First-principles data

crystal, system, functional, remark, bulk energy of the parent phase with respect to monoclinic P21/c bulk [meV per cation]
Pca2_1 ZrO₂ (111) slab in vacuum (5 cation layers), "bulk P along [001], HF surface density of 4 per 46 Å² on each of the two faces", one-shot HSE06 on r²SCAN+rVV10 orbitals and geometries, not checked against measurements, 62.4
freestanding HfO₂ thin film with (111) surfaces and 5 cation layers derived from the cubic P4̄3m structure, "in-plane lattice relaxed, with areas as cut, bare, held to its symmetry", PBEsol on r²SCAN+rVV10 geometries, not checked against measurements, 155.8
Pca2_1 Hf₀.₅Zr₀.₅O₂ (101) slab in vacuum (12 cation layers), "clean slab, c as the polar axis, Hf layers alternating with Zr layers", one-shot HSE06 on r²SCAN+rVV10 orbitals and geometries, not checked against measurements, 66.1